Computed values

Task: estimate the hybrid DFT (HSE06) result for the (11$\bar{2}$0) surface plane of Co2 La6 Rh1 (No. 162) (13.9 Å thick).
Answer: calculated band gap E$_{g}$ 0.00 eV

Task: estimate the DFT (PBEsol) result for Ba1 O4 Pb1 V1 (No. 63).
Answer: calculated band gap E$_{g}$ 0.00 eV

Measurements on B12 Zr1 (Fm-3m) find a band gap of 0 eV (a metal, no gap).
Task: estimate the sX-LDA result for B12 Zr1 (No. 225).
Answer: calculated band gap E$_{g}$ 0.00 eV

Measurements on Sb2S3 (Pnma) find a band gap of 1.7 eV (antimonite).
Task: estimate the HSE06@PBE result for stibnite Sb$_{2}$S$_{3}$ (No. 62).
Answer: calculated band gap E$_{g}$ 1.81 eV

In the lab, bulk CdF2 (Fm-3m) shows a band gap of 8.0 eV (approximate value).
Q: What does HSEsol+SOC give for the (110) surface of CdF2 (P42/mnm) (10.8 Å film)?
A: The calculated band gap E$_{g}$ is 4.37 eV.

Task: estimate the hybrid DFT (HSE06) result for the (100) surface plane of Fe1 Ni1 Si2 Zr1 (No. 119) (3.7 Å thick).
Answer: calculated band gap E$_{g}$ 0.00 eV

Task: estimate the hybrid DFT (HSE06) result for the (11-20) surface of K2Hg2AsSb (P3m1) (7.0 Å film).
Answer: calculated band gap E$_{g}$ 0.85 eV

Task: estimate the hybrid DFT (HSE06) result for Al8 Ni1 Rh3 (No. 221).
Answer: calculated band gap E$_{g}$ 0.00 eV